DFT results

## In-Ga-Zn oxide (amorphous, 1:3:2 metal atomic ratio), O atom (of a hydroxyl; neighbours Ga at 1.91 Å (which has 4 O), Ga at 1.95 Å (4 O); H at 0.993 Å; 0.99 Å from the defect) at interstitial H (charge +1; as a hydroxyl; nearest metals Ga at 2.4 Å, Ga at 2.5 Å, Ga at 2.5 Å, Ga at 2.7 Å and In at 3.2 Å), 1 eV smearing, energy calibration from the experimental ZnO peak position
LAK with a full core hole on r²SCAN geometries results
remark: not checked against measurements; a learned potential made the glass
peak cross-section of the O K-edge absorption (1st of 2 peaks): 0.94 Mb
peak cross-section of the O K-edge absorption (2nd of 2 peaks): 1.72 Mb

## α-cristobalite SiO2(101) with 4.9 single silanols per nm², surface O atom (bonded to H and Si, and to Al of the adsorbate; donating an H bond to O; 0.2 Å below the adsorbate-free surface's top heavy atom) beside the adsorbed product of the step O-AlMe2* + O3 → O-AlMe(CH2-OOOH)* (earlier: AlMe3 monomer binds at O-H and loses Me as CH4), coverage 0.61 per nm²
r²SCAN on r²SCAN+rVV10 geometries results
remark: the product may have lower forms
Bader charge of O (ground state): -1.55 e
Bader charge of O (with the core hole, counting its charge): -0.97 e